Simulation summary

When the reaction Si-C + HF → Si-F + H-C of one molecule with one Si-C bond in hydrogenated amorphous silicon carbon nitride (SiCN:H) with 39 at.% H (model composition Si36N22C28H54) (at one 1.87 Å bond picked for a low transition state, with the attacked Si bonded to 4 C, and the leaving C to 1 H and 3 Si at angles of 85°, 104° and 123° to the bond, with the molecule beside it, before it reacts) is calculated with r²SCAN+rVV10 (remark: the glass is a bond-switching model), the distance between the attacked Si and the leaving C is 1.87 Å, the d(Si–F) between the attacked atom and the F from the molecule is 4.43 Å, the d(F_molecule–H_transferred) is 0.99 Å and the distance between the leaving C and the transferred H is 4.55 Å.
We ran r²SCAN+rVV10 on the reaction Si-C + H2 → Si-H + H-C of one molecule with one Si-C bond in amorphous silicon oxycarbide with 9% C and no H (modelled as Si42C10O64) (at one 1.89 Å bond picked as typical, with the attacked Si bonded to 2 O and 2 C, and the leaving C to 4 Si at angles of 84°, 103° and 112° to the bond, in the product) (remark: the glass is a bond-switching model) and found that its distance between the attacked Si and the leaving C is 2.87 Å, its separation between the Si under attack and the incoming molecule's attacking H is 1.46 Å, its attacking hydrogen–transferred hydrogen separation is 3.34 Å and its distance between the leaving C and the transferred H is 1.11 Å.